First-principles data

At the hybrid DFT (HSE06) level, a Sn-on-Ga substitution in ordered Ga0.75Al0.25P (P-43m, #215) (atomically ordered alloy) (remark: a further charge may be stable; this method missed its lab check) shows a q_max (stable charge states) of 1 e and a q_min (lowest stable charge state) of 0.00 e.
At the DD-RSH-CAM level, a Se-on-N substitution in ordered Sc0.125Al0.875N (Cm, #8) (alloy with ordered site occupancy, 2a crystallographic site with 4 adjacent aluminum atoms, 1.94 Å away on average) (remark: a lower state may be missing; a further charge may be stable; this method missed its lab check) shows a q_max (stable charge states) of 1 e and a q_min (lowest stable charge state) of 0.00 e.
According to r2SCAN with HSE06 band edges, H in an interstitial position in ordered Ga0.875Al0.125As (F-43m, #216) (atomically ordered alloy) (remark: a lower state may be missing) has a q_max (stable charge states) of 1 e and a q_min (lowest stable charge state) of -1 e.
According to DD-RSH-CAM, Pd in an interstitial position in ordered Ga0.25Al0.75P (P-43m, #215) (atomically ordered alloy) (remark: a lower state may be missing; a further charge may be stable; this method missed its lab check) has a q_max (stable charge states) of 1 e and a q_min (lowest stable charge state) of 0.00 e.
According to hybrid DFT (HSE06), Fe in an interstitial position in zinc-blende CdS (remark: a lower state may be missing; a further charge may be stable; this method missed its lab check) has a q_max (stable charge states) of 2 e and a q_min (lowest stable charge state) of 0.00 e.
At the DD-RSH-CAM level, K in an interstitial position in galena (PbS) (remark: a lower state may be missing; this method missed its lab check) shows a q_max (stable charge states) of 1 e and a q_min (lowest stable charge state) of 0.00 e.
At the r2SCAN+rVV10 with HSE06 band edges level, Cr in an interstitial position in rhombohedral Bi2Se3 (R-3m, #166) (remark: a lower state may be missing; a further charge may be stable; this method missed its lab check) shows a q_max (stable charge states) of 3 e and a q_min (lowest stable charge state) of 0.00 e.
At the DD-RSH-CAM level, interstitial As in ZrSiO4 (I41/amd) (remark: a lower state may be missing; this method missed its lab check) shows a q_max (stable charge states) of 5 e.
According to r2SCAN with HSE06 band edges, a S-on-P substitution in ordered In0.5Al0.5P (P-4m2, #115) (remark: a charge may not be stable; a further charge may be stable; this method missed its lab check) has a q_max (stable charge states) of 1 e and a q_min (lowest stable charge state) of -1 e.
According to DD-RSH-CAM, a Ca-on-Y substitution in YAG (Al5O12Y3) (Ia-3d, #230) (remark: a lower state may be missing; a further charge may be stable; this method missed its lab check) has a q_max (stable charge states) of 3 e and a q_min (lowest stable charge state) of -1 e.
At the r2SCAN+rVV10 with HSE06 band edges level, an I-on-S substitution in ordered GeSe0.75S0.25 (P-1, #2) (atomically ordered alloy) (remark: a further charge may be stable; this method missed its lab check) shows a q_max (stable charge states) of 1 e and a q_min (lowest stable charge state) of 0.00 e.
According to DD-RSH-CAM, a Re-on-Ge substitution in ordered GeSe0.25S0.75 (P-1, #2) (chemically ordered alloy, 2i lattice site, coordination shell of 2 S and 1 Se with mean radius 2.48 Å) has a q_max (stable charge states) of 1 e and a q_min (lowest stable charge state) of -1 e.
At the hybrid DFT (HSE06) level, Co on Zr's site in free-standing monolayer 1T-ZrSe2 (remark: a charge is only barely stable) shows an upper end of the range of stable charges of 0.00 e and a q_min (stable charge states) of -2 e.
At the r2SCAN with HSE06 band edges level, an Au-on-In substitution in ordered In0.25Al0.75As (P-43m, #215) (atomically ordered alloy) (remark: a lower state may be missing) shows a q_max (stable charge states) of 1 e.
According to hybrid DFT (HSE06), Pd on Ge's site in alpha-GeSe (Pnma) (remark: a further charge may be stable) has a q_max (stable charge states) of 0.00 e and a q_min (lowest stable charge state) of -2 e.
At the DD-RSH-CAM level, a Ru-on-Al substitution in ordered Ga0.5Al0.5Sb (P-4m2, #115) (atomically ordered alloy) shows a q_max (stable charge states) of 1 e.
According to DD-RSH-CAM, interstitial Mn in zinc-blende ZnSe (F-43m) (remark: a lower state may be missing; a further charge may be stable; this method missed its lab check) has a q_max (stable charge states) of 2 e and a q_min (lowest stable charge state) of 0.00 e.
At the hybrid DFT (HSE06) level, Ar in an interstitial position in hexagonal GeO2 (remark: the carriers may be the host's own; a lower state may be missing; the guest may have taken a host atom's site; this method missed its lab check) shows a q_max (stable charge states) of 2 e.
At the DD-RSH-CAM level, Zn on Sb's site in stibnite Sb2S3 (Pnma) (on the 4c site with 6 S neighbours at a mean 2.84 Å) (remark: this method missed its lab check) shows a q_max (stable charge states) of 1 e and a q_min (lowest stable charge state) of -1 e.
At the DD-RSH-CAM level, Ta in an interstitial position in BiSbTe3 (P2/m, #10) (atomically ordered alloy) (remark: a lower state may be missing; a charge may not be stable; a further charge may be stable; this method missed its lab check) shows a q_max (stable charge states) of 5 e.
According to r2SCAN+rVV10 with HSE06 band edges, a Gd-on-As substitution in monoclinic As2Se3 (P2_1/c, #14) (site 4e (3 × Se, mean bond length 2.42 Å)) (remark: a further charge may be stable) has a q_max (stable charge states) of 2 e and a q_min (lowest stable charge state) of 0.00 e.
At the hybrid DFT (HSE06) level, an As-on-O substitution in tetragonal O3PbTi (P4mm, #99) (Wyckoff 1b site, 1-fold coordinated by Ti, mean neighbour distance 1.76 Å) (remark: a further charge may be stable; not checked against measurements) shows a q_max (stable charge states) of 7 e.
At the r2SCAN with HSE06 band edges level, a Sc-on-Si substitution in CN4Si2 (Aea2, #41) (remark: a further charge may be stable; this method missed its lab check) shows a q_max (stable charge states) of 0.00 e and a q_min (lowest stable charge state) of -1 e.
According to r2SCAN with HSE06 band edges, a Li-on-Bi substitution in ferroelectric Bi2O9SrTa2 (remark: a further charge may be stable) has a q_max (stable charge states) of 3 e.
According to hybrid DFT (HSE06), an I-on-Sb substitution in AlSb (remark: a further charge may be stable) has a q_max (stable charge states) of 2 e.
At the r2SCAN+rVV10 with HSE06 band edges level, Pd in an interstitial position in CdI2-type HfS2 (remark: a lower state may be missing; a further charge may be stable) shows a q_max (stable charge states) of 2 e and a q_min (lowest stable charge state) of 0.00 e.
According to r2SCAN with HSE06 band edges, interstitial C in MgZn3Se4 (P-43m) (an ordered alloy) (remark: a lower state may be missing) has a q_max (stable charge states) of 2 e and a q_min (lowest stable charge state) of -1 e.
At the r2SCAN with HSE06 band edges level, Ca on Ti's site in cubic SrTiO3 (Pm-3m) (remark: a further charge may be stable) shows a q_max (stable charge states) of 0.00 e and a q_min (lowest stable charge state) of -2 e.
According to r2SCAN+rVV10 with HSE06 band edges, interstitial H in Mg3CdTe4 (P-43m) (an ordered alloy) (remark: a lower state may be missing) has a q_max (stable charge states) of 1 e and a q_min (lowest stable charge state) of -1 e.
According to hybrid DFT (HSE06), an Er-on-Mo substitution in rhombohedral MoS2 (remark: not checked against measurements) has a q_max (stable charge states) of 0.00 e.
At the DD-RSH-CAM level, a Pd-on-Mg substitution in ordered Mg0.125Zn0.875Se (F-43m, #216) (atomically ordered alloy) shows a q_max (stable charge states) of 1 e and a q_min (lowest stable charge state) of -1 e.
According to hybrid DFT (HSE06), a Pb-on-Zn substitution in ordered Mg0.5Zn0.5Se (P-4m2, #115) (atomically ordered alloy) (remark: a further charge may be stable) has a q_max (stable charge states) of 2 e and a q_min (lowest stable charge state) of 0.00 e.